{"formula": "cubic TaNi4Pt", "sg": "No. 216", "xc": "r²SCAN", "bulk modulus [GPa]": 260}
{"formula": "tetragonal Ti2VCoIr2Al2", "sg": "No. 115", "xc": "r²SCAN", "bulk modulus [GPa]": 200}
{"formula": "tetragonal MnPd5Ge", "sg": "No. 123", "xc": "r²SCAN", "bulk modulus [GPa]": 158}
{"formula": "monoclinic C3H10I3NO3Pb", "sg": "No. 5", "xc": "r2SCAN+rVV10", "bulk modulus [GPa]": 15}
{"formula": "Y2C2S", "sg": "C2/c", "xc": "r²SCAN", "bulk modulus [GPa]": 96}
{"formula": "monoclinic BaV10O17", "sg": "No. 15", "xc": "r2SCAN+U", "bulk modulus [GPa]": 176}
{"formula": "triclinic Mn3TiO6", "sg": "No. 1", "xc": "r2SCAN+U", "bulk modulus [GPa]": 137}
{"formula": "tetragonal La2Pt5B", "sg": "No. 107", "xc": "r²SCAN", "bulk modulus [GPa]": 143}
{"formula": "monoclinic Y4SiTe2Se", "sg": "No. 10", "xc": "r2SCAN+rVV10", "bulk modulus [GPa]": 71}
{"formula": "hexagonal Sr5V3O13", "sg": "No. 176", "xc": "r²SCAN", "bulk modulus [GPa]": 74}
{"formula": "perovskite yttrium manganite", "xc": "r2SCAN+U", "bulk modulus [GPa]": 172}
{"formula": "tetragonal LaRhAl4Si2", "sg": "No. 123", "xc": "r²SCAN", "bulk modulus [GPa]": 106}